{"formula": "Cu4Zn2Si2Se7S", "sg": "Pm", "xc": "optB88-vdW", "remark": "doubtful: it includes the strain energy of another functional's geometry", "mixing energy relative to Cu2ZnSiS4 and Cu2ZnSiSe4 in the Pmn21 structure [meV atom⁻¹]": 0.698}